First-principles data

Calculations on ScAlN2 [Pmmn] with GGA-PBE yield an average volume per atom of 10.0 Å3/atom. With SCAN, we obtain for In3P2As [P3m1] (-0.75% biaxial strain in the (0001) plane) a strain energy E_s of 1.829 meV per atom and an avg. in-plane stress (+ = tension) of -1.116 GPa. Calculations on the tantalum tungsten molybdenum sulfide TaW2MoS8 [No. 25] with r²SCAN yield an electronic density of states near the Fermi level (within about 0.4 eV) of 0.213 states/eV per atom. Calculations on the palladium nickel germanide PdNiGe2 [No. 31] ([010] axis strained uniaxially by +1%) with GGA-PBE yield a calculated band gap of 0.00 eV. Calculations on the scandium indium nitride Sc3InN4 [No. 139] (+2% biaxial strain parallel to (001), zero out-of-plane strain) with GGA-PBEsol (remark: doubtful) yield a strain energy E_s of 12.86 meV per atom. With PBE+D3(BJ), we obtain for Al4PAsSb2 [Cm] (+2% biaxial strain in the (100) plane) a calculated band gap of 0.40 eV. With SevenNet-0 (machine-learned potential), we obtain for the Ag-Al compound AgAl [No. 187] ((0001) biaxial strain, ε = -2%) a strain energy E_s of 4.152 meV per atom and an avg. in-plane stress (+ = tension) of -2.008 GPa. With WC, we obtain for layered perovskite Sr2MoO4 [I4/mmm] an electronic density of states near the Fermi level (within about 0.2 eV) of 0.355 states/eV per atom.